First-principles data

A Ga atom (in C2H6GaO; bonded to O and C, and to 2 O of the surface) of the adsorbed product of the step O-GaMe2* + N2O → O-GaMe(OMe)* + N2 (earlier: GaMe3 binds at O-H and loses Me as CH4) on β-phase Ga2O3 (010) facet with a hydroxyl layer of 5.8 terminally bound and 5.8 bridge-bonded OH per nm² (coverage 0.73 × 10¹⁴ cm⁻²) was studied in r2SCAN ΔSCF on r2SCAN+rVV10 geometries (remark: its lab check passed, but had no case like this; its calibration, in a metal, may not carry over; the product may have lower forms), where its E_B(Ga 2p3/2) (adsorbate-free surface E_vac = 0, calibrated to one experimental line) equals 1123.05 eV.
Within r2SCAN ΔSCF on r2SCAN+rVV10 geometries, a surface Ga atom (bonded to 3 As, and to N of the adsorbate; 0.1 Å below the adsorbate-free surface's top heavy atom) beside the adsorbed product of the step NH3 → NH2* + H* (NH3 dissociates at a bond to H) on bare GaAs(110) (coverage 0.74 per nm²) (remark: its lab check passed, but had no case like this; its calibration, in a metal, may not carry over; the product may have lower forms) is found to have an E_B(Ga 2p3/2) (adsorbate-free surface E_vac = 0, calibrated to one experimental line) of 1121.53 eV.